compound & symmetry & system & theory & result \\
\hline
HfRh3Zr2 & P-3m1 & - & DFT-r2SCAN & D_calc 10.58 g/cm^3; E_hull (compound itself excluded from the hull) 92 meV per atom; energy of cohesion 6.50 eV per atom; Fermi-level density of states 0.91 per eV per atom \\
Al2GeSe & I-42d & - & a fit to the RPA's screening (on r2SCAN's bands) & inverse screening radius 1.15 Å⁻¹ \\
Lu6O12W & R-3 & - & DFT-r2SCAN & formation energy per atom -3.60 eV per atom \\
O6Sn2Ti & P4_2/mnm & - & DFT-HSE06 & computed min. direct gap 3.54 eV; computed E_g (with SOC) 3.54 eV \\
scheelite-type barium tungsten oxide & - & - & DFT-HSE06 & computed E_gap 6.42 eV \\
Mo2Mn3Si & P63/mmc & (21-30) surface & DFT-r2SCAN & WF 3.97 eV \\
N3OTi4 & Pm-3m & - & DFT-r2SCAN & net magnetization 0.00 μB/atom \\
O5PV2 & I4_1/amd & - & DFT-r2SCAN & incompressibility 179 GPa \\